{"compound": "Mg2Cd8S6TeSe3", "space_group": "Pm", "method": "PBEsol+D3(BJ)", "remark": "doubtful: it includes the strain energy of another functional's geometry", "energy of mixing from MgCd4S3Se2 and MgCd4S3Te2 in the R3m structure [meV/atom]": 5.695}